Simulation summary

## Ge$_{2}$H$_{8}$N$_{2}$ in P2$_{1}$/c, No. 14, under 2 GPa
r2SCAN+D3(BJ) results
volume: 9.4 Å³/atom

## Zr$_{3}$S$_{3}$Se$_{2}$Te in Cm, No. 8, -4.5% isotropic strain within the (001) plane
rev-vdW-DF2 results
volume: 23.3 Å³/atom

## Cd$_{3}$SnSi$_{2}$O$_{8}$ in C2/m, No. 12
DFT (r2SCAN) results
volume: 13.9 Å³/atom

## Mg$_{2}$HfTiN$_{4}$ in P-1, No. 2, P-1 ordering
PET-OMAD-S (machine-learned potential) results
volume: 10.4 Å³/atom